Simulation summary

We ran DFT-r2SCAN on cubic ZnBe3Se4 (P-43m) (at 10 GPa) and found that its lowest zone-centre optic mode frequency (negative when imaginary) is 102.0 cm^-1. When tetragonal Ag2Cs3I (P4/mmm) is calculated with DFT-PBEsol, the lowest zone-centre optic mode frequency (negative when imaginary) is 27.21 cm^-1. We ran DFT-r2SCAN on monoclinic GaTlCdSe2Te2 (C2) (in the unit cell of CdInGaSe2Te2) and found that its lowest zone-centre optic mode frequency (negative when imaginary) is 42.38 cm^-1. We ran MACE-MPA-0+D3(BJ) (machine-learned potential) on AgScS2 (P-4m2) and found that its lowest zone-centre optic mode frequency (negative when imaginary) is 18.25 cm^-1. We ran DFT-r2SCAN on Cd6Te5Se (Cm) (+2.25% biaxial strain in the (010) plane) and found that its lowest zone-centre optic mode frequency (negative when imaginary) is 27.71 cm^-1. We ran DFT-PBEsol on tetragonal ZnLa2O4 (I4/mmm) and found that its lowest zone-centre optic mode frequency (negative when imaginary) is 115.7 cm^-1. When tetragonal SnCs2ClBr5 (I4mm) (in the unit cell of Cs2GeClBr5) is calculated with DFT-HSE06, the lowest zone-centre optic mode frequency (negative when imaginary) is 28.00 cm^-1. We ran SevenNet-l3i5 (machine-learned potential) on orthorhombic TaSc2AsO8 (Cmmm) and found that its lowest zone-centre optic mode frequency (negative when imaginary) is 75.82 cm^-1. When V2TaNbN4 (P3m1) is calculated with DFT-PBEsol, the lowest zone-centre optic mode frequency (negative when imaginary) is 58.04 cm^-1. We ran DFT-r2SCAN on monoclinic Cr4La4SeS (C2/m) (remark: not the ground state; doubtful) and found that its lowest zone-centre optic mode frequency (negative when imaginary) is -38.83 cm^-1. We ran CHGNet 0.3.0 (machine-learned potential) on ZnTi2N MAX phase and found that its lowest zone-centre optic mode frequency (negative when imaginary) is 26.97 cm^-1. We ran DFT-r2SCAN on C40 niobium disilicide (P6422) and found that its lowest zone-centre optic mode frequency (negative when imaginary) is 147.0 cm^-1.